Computed values

Compound, Symmetry, Method, Magnetic moment [μB per atom]
CoIrPd8, "Cmmm, #65", r2SCAN, 0.48
CdBeS2, P212121, r2SCAN+rVV10, 0.00
Pt6GeSi, "I-42m, #121", r2SCAN, 0.00
Mo5Al22, "Fdd2, #43", r2SCAN, 0.00